DFT results

At the LDA level, In3Al2As5 (space group C2/m) shows a N(E) within ~0.4 eV of EF of 0.473 states/eV per atom.
According to r2SCAN, Ta4Mo3Ir (space group #47) has a N(E) within ~0.4 eV of EF of 0.519 states/eV per atom, a GH of 103.4 GPa, a Young's modulus (Voigt–Reuss–Hill average) of 273.2 GPa, a νH of 0.321, a polycrystalline longitudinal sound velocity of 5.088 km/s and an aggregate shear-wave velocity VS of 2.611 km/s.